Simulation summary

orthorhombic yttrium nickelate by r2SCAN+DMFT at 600 K, paramagnetic => maximum root-mean-square z component of the instantaneous local moment in DMFT 1.36 μB, maximum persistent local magnetic moment along one axis in the paramagnetic state (DMFT) 0.61 μB, band gap of the paramagnetic state from DMFT 0.0 eV